According to LDA, a two-dimensional crystal of monoclinic As4 S3 Se3 (Cm) (thickness 1 layer) has an electron band mass of 0.14 mₑ.
According to mBJ, Li2GaInO4 (C2221) has an electron band mass of 0.51 mₑ.
According to PBE+D3, Janus SnSSe (P3m1) has an electron band mass of 0.36 mₑ.
At the LDA level, a sheet of HfSn4S10 (C2/m) (1 layer) (remark: doubtful: the k-mesh, or the interpolation on it, may be too coarse) shows an electron band mass of 0.74 mₑ.
At the PBE+D3(BJ) level, GaAl3As4 (Cc) shows an electron band mass of 0.10 mₑ.
According to r2SCAN, La3BiAl4O12 (Im-3m) has an electron band mass of 1.18 mₑ.
According to rVV10, monoclinic Bi1 Sb2 Sc1 Te6 (Cm) has an electron band mass of 0.35 mₑ.
According to rev-vdW-DF2, perovskite BaZrS<sub>3</sub> has an electron band mass of 0.28 mₑ.
According to PBEsol, triclinic Al3 Ga1 O8 Pb2 (P1) (remark: doubtful) has an electron band mass of 1.01 mₑ.
According to r2SCAN, cubic Ba1 O6 Sr1 Ti1 Zr1 (F-43m) has an electron band mass of 0.65 mₑ.
According to PBE, monoclinic Al3 Ga2 N6 Sc1 (C2/m) has an electron band mass of 0.52 mₑ.
At the mBJ level, ScInGa2Al4O12 (Pm) shows an electron band mass of 0.48 mₑ.